## VO2(M1) (P21/c)
r2SCAN+U results
mass density: 4.66 g cm⁻³
lab value: density 4.654 g/cm³

## Fe4S3 (P4/nmm)
r2SCAN+rVV10 results
mass density: 4.36 g cm⁻³
decomposition energy (negative if stable): 64 meV per atom
cohesive energy per atom: 4.52 eV per atom
DOS at the Fermi level: 0.10 per eV per atom

## Mn2GaAl(AsO4)4 (P-1)
HSE06 results
volume: 11.6 Å3/atom

## K8Pb2O7(O2) (P1)
r2SCAN results
volume: 20.2 Å3/atom

## Cu3TaO4 (C2/c)
r2SCAN results
volume: 13.0 Å3/atom

## Mn11Si9N20 (I-4), double counting: fixed, bands: r2scan, kelvin: 600
r2SCAN+DMFT at 600 K with a fixed double counting results
smaller of the magnetic-ion shares of the valence and conduction band edge states in DMFT, taken as 0 when no gap exists or a wide band sets it: 0.00 %
average long-lived magnetic moment of the Mn atoms from DMFT: 4.22 μ_B

## PbHfF6 (Cmme)
HSE06 results
calculated direct gap E_g^dir: 6.64 eV

## TiIrO4 (P-3m1)
r2SCAN results
formation energy from the elements: -1.87 eV per atom